At the r²SCAN level, a neutral Ga vacancy in LuGa3 (Pm-3m) (32-atom cell) (remark: doubtful) shows a density of states N(E) averaged over approximately EF ± 0.4 eV of 0.344 states/eV per atom.
According to MACE-MPA-0 (machine-learned potential), Mn2Fe2Co (Cm) has a volume per atom of 11 A^3/atom.